First-principles data

According to HSE, the Hf–vacancy complex (Hf_{La}–Vac_{La}) in hexagonal lanthana (space group P3̄m1) (charge +1, spin 1/2, about C1 symmetry, nucleus: La with 7 O at 2.26 to 2.81 Å, 3.35 Å from the atom with the most spin) (remark: a lower, rearranged state exists; the isotropic part lacks core polarization) has an isotropic ¹³⁹La hyperfine coupling a of 12.5 MHz and an axial ¹³⁹La hyperfine coupling b (A∥ = a + 2b) of 9.85 MHz.
At the HSE level, the La–Ta complex (La_{Hf}–Ta_{Hf}) in polar orthorhombic hafnia (space group Pca2₁) (charge -3, spin 1/2, about C1 symmetry, nucleus: La with 8 O at 2.23 to 2.57 Å, part of the defect, 3.59 Å from the atom with the most spin) (remark: hardly checked against measurements for such a metal; the electron may be partly the host's own; the isotropic part lacks core polarization) shows an isotropic ¹³⁹La hyperfine coupling a of 0.67 MHz and an axial ¹³⁹La hyperfine coupling b (A∥ = a + 2b) of 0.56 MHz.